DFT results

According to LDA, GaNdO3 [Pm-3m] has a net magnetic moment μ of 0.6 Bohr magnetons per atom. At the r2SCAN level, Ti3CrC2N2 [P-6m2] shows a net magnetic moment μ of 0.3 Bohr magnetons per atom. According to rMS-RPBEl, Mn3O [P6322] (remark: not the ground state) has a net magnetic moment μ of 2.9 Bohr magnetons per atom. According to r2SCAN, AlNi2Cr [Pm-3m] (remark: not the ground state) has a net magnetic moment μ of 1.0 Bohr magnetons per atom.